Computed values

RPBE at r2SCAN's lattice run on monoclinic hafnium oxide (P2₁/c), Si_Hf-Liᵢ pair, charge -1, C1 symmetry, local vibrational mode: the only one, mainly a stretch of O-Si (remark: its lab check passed, but had no case like this; may lie within the host's longitudinal optical band) finished: ν_harm = 822 cm^-1
DFT (PBEsol) run on (110)-oriented silicon with hydrogen surface termination outside the reaction site, band of the bend of SiH bonded to two Cl and Ge (the higher in wavenumber of 2 such; one mode per cell) at the reacting site after the step SiH2Cl2(g) → SiHCl2* + H* (at two bonded surface atoms (bare Ge and bare Ge)), in-plane cell area of 1.3 nm² (remark: the product may have lower forms) finished: ν̃_harm = 733 cm^-1